First-principles data

| formula | symmetry | case | functional | result |
|---|---|---|---|---|
| orthorhombic ordered Ge0.5Si0.5O2(110) | C222_1 | 10.2 Å slab | HSE06@PBE | computed energy gap 5.8 eV |
| triclinic Mo4SrBa3O16 | P1 | N dopant on an O site (site 16 of 16), 1 of 32 replaced | DFT-r2SCAN | cell length a 5.564 Å; b lattice parameter 7.423 Å; cell length c 10.84 Å; mean nearest-neighbor distance d_NN of the dopant site 1.839 Å; relative change in volume per atom 0.353 % |